Computed values

[Pd(OH)₃(H₂O)₃]⁺(aq), octahedral coordination, spin singlet by B3LYP-D4/C-PCM with no outer waters => bond length from Pd to hydroxide 1.927 Å, bond length from Pd to water 2.114 Å